First-principles data

Crystal; Space group; System; Method; Remark; Result
CCrN5Nb5; #6; -; PBEsol; not the ground state; "electronic density of states near the Fermi level (within about 0.4 eV) 0.437 states/eV per atom; spin polarization near EF 7.49 %; largest single-site spin moment (m_max) 2.444 μB"
Hf2ZrNbN4; Pmm2; neutral Nb-on-Hf antisite (site 2 of 2), 32-atom cell; r2SCAN+SOC; -; electronic density of states near the Fermi level (within about 0.4 eV) 0.314 states/eV per atom
SrCaRu2O6; Amm2; P substituting for O (site 2 of 4), 1 in 18; r2SCAN+rVV10; -; electronic density of states near the Fermi level (within about 0.4 eV) 0.626 states/eV per atom
La2RuPt3As4 (lanthanum ruthenium platinum arsenide); #115; neutral Pt-site vacancy (5-fold site), 30-atom cell; r2SCAN; -; electronic density of states near the Fermi level (within about 0.4 eV) 0.539 states/eV per atom